Simulation summary

Task: estimate the r²SCAN+rVV10 result for a bilayer of HfSSe (S-Hf-Se from the bottom) on HfSSe (Se-Hf-S from the bottom) in AcB BcA stacking (site letters run upward through the stack, cations lowercase and anions uppercase) (remark: not checked against measurements).
Answer: energy relative to AcB CaB stacking 63.35 meV per unit cell and d_int (distance between the layers' facing atomic planes) 3.603 Å

Q: What does PBE0-D3(BJ)//ωB97X-D3(BJ) give for the gas-phase ion-pair formation e⁻ + Mg(EtCp)(OH) → Mg(OH)⁺ + EtCp⁻ + e⁻ (remark: not checked against measurements)?
A: The Eth (thermochemical, 0 K) is 9.24 eV.

Task: estimate the RPBE//rev-vdW-DF2 result for the reaction Ti(NH2)Cp2* → TiCp2* + NH2* on N/Ti-terminated TiN(100).
Answer: forward activation barrier from the adsorbed reactant 1.49 eV

Q: What does HSE06 on r²SCAN geometries give for an In atom (neighbours O at 2.06, 2.12, 2.15 and 2.16 Å; nearest metal Zn at 2.82 Å; 2.1 Å from the defect) at an O vacancy with one H 3.0 Å away (charge 0; as H on metal; the missing O was bonded to 1 In, 1 Ga and 1 Zn; the metals nearest to the vacant site are Zn at 1.7 Å, In at 2.1 Å, Ga at 2.5 Å, Zn at 3.2 Å and Zn at 3.5 Å) in InGaZnO4 quenched into the amorphous state at 270 K ps⁻¹ (remark: a learned potential made the glass; this form is never the stable one in HSE06)?
A: The s-projected atomic spin population (PAW sphere) is 0.044 electrons, the on-site p spin magnetisation within the PAW radius is 0.046 electrons and the local d spin magnetization in the PAW sphere is 0.024 electrons.

Task: estimate the rev-vdW-DF2 result for dissociation of adsorbed CHCCHC into 2 adsorbed CHC on Rh(100).
Answer: C–C separation in the transition state of the bond undergoing scission 1.91 Å, TS imaginary mode frequency with a frozen slab (absolute value) 314 cm^-1, net QTAIM charge on the adsorbate in the transition state -0.78 e and ZPE correction to the forward barrier -0.08 eV

Task: estimate the r²SCAN+rVV10 result for the removal of one surface atom as SiF4(g) on hexagonal 4H-SiC(11-20), initially bare, with F adsorbed at 29.8 per nm² (periodic surface cell, 1.07 nm² in area) (remark: not checked against measurements; a rebuilt layer, which a real surface needn't reach; an upper bound).
Answer: lowest-energy removal cost among the sites examined, any ligands taken off the surface -0.26 eV

Q: What does HSE06 on r²SCAN+rVV10 geometries give for sphalerite-type AlN with Zn and Sn occupying 25% and 25% of the cation sublattice, respectively (0 GPa, Al24Zn12Sn12N48 quasirandom supercell, single configuration) (remark: not checked against measurements)?
A: The valence band offset relative to the wurtzite phase (anion-aligned) is -0.11 eV and the shift of the conduction band minimum from its wurtzite-phase value, referenced to the anions is -0.06 eV.

Task: estimate the HSE06+D3(BJ) result for an O vacancy near the interface of amorphous Al2O3 on monolayer WSe2 (interface 1, depth 4.8 Å into a-Al2O3, 3 aluminum neighbors) (remark: one site in one model; includes a wider rearrangement of the stack; a lower structure may be missing; this method missed its lab check).
Answer: effective Hubbard correlation energy U of the defect at charge +1 -1.34 eV